r2SCAN+U predicts that VSiO3 (space group C2/c, No. 15) (absolute temperature 300 K) has a cubic-to-harmonic force ratio in percent at classical thermal displacements of 13, a four-phonon percentage of the total scattering rate of heat-carrying phonons of 3 and a coherences' conductivity κC as a percentage of total lattice thermal conductivity of 2.
r2SCAN+rVV10 and r2SCAN predicts that PdSeS (space group P212121, No. 19) has an elastic tensor component C44 of 5.0 GPa, an elastic tensor component C55 of 8.7 GPa and an elastic tensor component C66 of 57.7 GPa.
r2SCAN+U gives Ni2BiBP2O10 (space group P21/m, No. 11) (absolute temperature 300 K) a median free path of the heat carriers of 33 nm, a median vg (heat carriers) of 3.0 km s⁻¹ and a median phonon scattering time for heat-carrying modes of 11 ps.
DFT-r2SCAN predicts that ScNbIr2Bi2 (space group Pmn21) has a one-dimensional rms displacement of Sc atoms at 298 K of 0.074 Å, a one-dimensional rms displacement of Nb atoms at 298 K of 0.063 Å, a one-dimensional rms displacement of Ir atoms at 298 K of 0.066 Å and a one-dimensional rms displacement of Bi atoms at 298 K of 0.067 Å.
DFT-r2SCAN predicts that Zn2Ni7Ca3 (space group R-3m, No. 166) has a plasma frequency along the a axis of 2.8 eV and an ωp (E ∥ c) of 2.5 eV.
DFT-r2SCAN gives theta-alumina a ν of the strongest IR band of 514 1/cm, an absolute infrared intensity of the most intense band of 722 km/mol, an infrared intensity sum of 3827 km/mol and a frequency of the highest polar LO mode of 961 1/cm.
r2SCAN and r2SCAN+rVV10 gives Al2GaSb3 (space group Cc, No. 9) a frequency of the highest polar LO mode of 329 1/cm.
DFT-r2SCAN predicts that Al3BC (space group P63/mmc) (remark: has imaginary modes) has a phonon ω_min (imaginary modes negative) of -127 1/cm and an ω_max of 850 1/cm.